Calculations on SrZrP2O8 in #164 with LAK yield an energy of formation of -3.1 eV per atom.

With DFT-HSE06, we obtain for WIr2Co in Amm2 a net moment of 0.4 μB per atom.

Calculations on the Mn-Fe-Ni compound MnFe3Ni8 in #69 with EV93 yield a net moment of 1.4 μB per atom.

With DFT-HSE06, we obtain for Cd2Pb4Se3S3 in #1 (at the lattice parameters of Cd2Hg4Se3S3) a calculated smallest direct gap of 1.883 eV.